Simulation summary

* ZnAl2GeN4 (Pmn21), temperature: 300: Boltzmann equation in r2SCAN Tr(κL)/3 (r2SCAN, T = 300 K) 72.6 W/m-K, lattice contribution to the thermal conductivity along the least conducting axis at 300 K, calculated by solving the BTE with the r²SCAN functional 65.63 W/m-K, r2SCAN Boltzmann-transport lattice thermal conductivity anisotropy (highest/lowest direction) at 300 K 1.17, mean relative spectral width of the phonon modes at 300 K from Boltzmann transport theory at the r²SCAN level 0.40 %, off-diagonal fraction κOD/κL at 300 K (BTE, r2SCAN) 0.00 %
* BaZnOTe (R3m), temperature: 300: Boltzmann equation in r2SCAN Tr(κL)/3 (r2SCAN, T = 300 K) 5.18 W/m-K, lattice contribution to the thermal conductivity along the least conducting axis at 300 K, calculated by solving the BTE with the r²SCAN functional 2.82 W/m-K, r2SCAN Boltzmann-transport lattice thermal conductivity anisotropy (highest/lowest direction) at 300 K 2.26, mean relative spectral width of the phonon modes at 300 K from Boltzmann transport theory at the r²SCAN level 1.86 %, off-diagonal fraction κOD/κL at 300 K (BTE, r2SCAN) 0.78 %
* Al2SiTe (Pna2_1), temperature: 300: Boltzmann equation in r2SCAN Tr(κL)/3 (r2SCAN, T = 300 K) 11.71 W/m-K, lattice contribution to the thermal conductivity along the least conducting axis at 300 K, calculated by solving the BTE with the r²SCAN functional 11.26 W/m-K, r2SCAN Boltzmann-transport lattice thermal conductivity anisotropy (highest/lowest direction) at 300 K 1.11, mean relative spectral width of the phonon modes at 300 K from Boltzmann transport theory at the r²SCAN level 0.74 %, off-diagonal fraction κOD/κL at 300 K (BTE, r2SCAN) 0.75 %
* Be4Te3Se (I-42m), temperature: 300: Boltzmann equation in r2SCAN Tr(κL)/3 (r2SCAN, T = 300 K) 39.7 W/m-K, lattice contribution to the thermal conductivity along the least conducting axis at 300 K, calculated by solving the BTE with the r²SCAN functional 38.99 W/m-K, r2SCAN Boltzmann-transport lattice thermal conductivity anisotropy (highest/lowest direction) at 300 K 1.03, mean relative spectral width of the phonon modes at 300 K from Boltzmann transport theory at the r²SCAN level 0.29 %, off-diagonal fraction κOD/κL at 300 K (BTE, r2SCAN) 0.30 %
* Sc2InO (P6_3/mmc), temperature: 300: Boltzmann equation in r2SCAN (remark: without scattering by electrons; metallic, and in good metals electrons carry most of the heat; the lattice part leaves out scattering by electrons, so may be too high) Tr(κL)/3 (r2SCAN, T = 300 K) 10.04 W/m-K, lattice contribution to the thermal conductivity along the least conducting axis at 300 K, calculated by solving the BTE with the r²SCAN functional 7.36 W/m-K, r2SCAN Boltzmann-transport lattice thermal conductivity anisotropy (highest/lowest direction) at 300 K 1.55
* CdAsP (Pna2_1), temperature: 300: Boltzmann equation in r2SCAN Tr(κL)/3 (r2SCAN, T = 300 K) 6.98 W/m-K, lattice contribution to the thermal conductivity along the least conducting axis at 300 K, calculated by solving the BTE with the r²SCAN functional 6.61 W/m-K, r2SCAN Boltzmann-transport lattice thermal conductivity anisotropy (highest/lowest direction) at 300 K 1.13, mean relative spectral width of the phonon modes at 300 K from Boltzmann transport theory at the r²SCAN level 1.04 %, off-diagonal fraction κOD/κL at 300 K (BTE, r2SCAN) 0.76 %
* Mg2ZnO3 (Immm), temperature: 300: Boltzmann equation in r2SCAN Tr(κL)/3 (r2SCAN, T = 300 K) 17.35 W/m-K, lattice contribution to the thermal conductivity along the least conducting axis at 300 K, calculated by solving the BTE with the r²SCAN functional 15.81 W/m-K, mean relative phonon linewidth at 300 K (r2SCAN) 1.9 %, off-diagonal fraction κOD/κL at 300 K (BTE, r2SCAN) 3.06 %
* AlSiCN (Pca21), temperature: 300: Boltzmann equation in r2SCAN Tr(κL)/3 (r2SCAN, T = 300 K) 238.8 W/m-K, lattice contribution to the thermal conductivity along the least conducting axis at 300 K, calculated by solving the BTE with the r²SCAN functional 232.33 W/m-K, r2SCAN Boltzmann-transport lattice thermal conductivity anisotropy (highest/lowest direction) at 300 K 1.08, mean relative spectral width of the phonon modes at 300 K from Boltzmann transport theory at the r²SCAN level 0.18 %, off-diagonal fraction κOD/κL at 300 K (BTE, r2SCAN) 0.18 %
* Hf3SnO8 (P1), temperature: 300: Boltzmann equation in r2SCAN Tr(κL)/3 (r2SCAN, T = 300 K) 6.79 W/m-K, lattice contribution to the thermal conductivity along the least conducting axis at 300 K, calculated by solving the BTE with the r²SCAN functional 5.88 W/m-K, r2SCAN Boltzmann-transport lattice thermal conductivity anisotropy (highest/lowest direction) at 300 K 1.25, mean relative spectral width of the phonon modes at 300 K from Boltzmann transport theory at the r²SCAN level 1.71 %, off-diagonal fraction κOD/κL at 300 K (BTE, r2SCAN) 4.77 %
* ZnBeO2 (Pna2_1), temperature: 300: Boltzmann equation in r2SCAN Tr(κL)/3 (r2SCAN, T = 300 K) 22.98 W/m-K, lattice contribution to the thermal conductivity along the least conducting axis at 300 K, calculated by solving the BTE with the r²SCAN functional 20.71 W/m-K, r2SCAN Boltzmann-transport lattice thermal conductivity anisotropy (highest/lowest direction) at 300 K 1.17, mean relative phonon linewidth at 300 K (r2SCAN) 0.9 %, off-diagonal fraction κOD/κL at 300 K (BTE, r2SCAN) 1.62 %
* ZnAlPS (Pmn2_1), temperature: 300: Boltzmann equation in r2SCAN Tr(κL)/3 (r2SCAN, T = 300 K) 17.6 W/m-K, lattice contribution to the thermal conductivity along the least conducting axis at 300 K, calculated by solving the BTE with the r²SCAN functional 16.24 W/m-K, r2SCAN Boltzmann-transport lattice thermal conductivity anisotropy (highest/lowest direction) at 300 K 1.17, mean relative spectral width of the phonon modes at 300 K from Boltzmann transport theory at the r²SCAN level 0.97 %, off-diagonal fraction κOD/κL at 300 K (BTE, r2SCAN) 0.49 %
* Ga2Si2O7 (C2/c), temperature: 300: Boltzmann equation in r2SCAN Tr(κL)/3 (r2SCAN, T = 300 K) 12.48 W/m-K, mean relative phonon linewidth at 300 K (r2SCAN) 1.2 %, off-diagonal fraction κOD/κL at 300 K (BTE, r2SCAN) 3.07 %